DFT results

| compound | space group | case | functional | remark | result |
|---|---|---|---|---|---|
| thorium oxyfluoride | Pmmn | - | SCAN | doubtful | conduction-band effective mass 2.96 m_e |
| Sn2BiNbO6 | R3 | +3% uniaxial strain along [11-20] | evGW@r²SCAN | - | theoretical band gap 3.52 eV |
| Ti3Cu5 | P4/mmm | - | PBEsol | - | volume 13.2 A^3/atom |
| Sc2InTe | R-3m | - | MACE-MPA-0 (machine-learned potential) | - | bulk modulus B_0 57 GPa |